Lu3ScC3 (space group Cc, No. 9) by r²SCAN => compression modulus 104 GPa
Cd8SeSTe6 (space group Pm, No. 6) by PBEsol+D3(BJ) (remark: doubtful: it includes the strain energy of another functional's geometry) => Cd4STe3–Cd4SeTe3 mixing energy (R3m endmembers as reference) -0.811 meV atom⁻¹
Pd2AgSn2 (space group P-3m1), (10-10) surface, 7.8 Å film by r²SCAN => electron work function 4.46 eV
Mg3PdAu(110) slab (space group Cmcm, No. 63), 9.0-Å-thick slab by HSE => electron work function 3.83 eV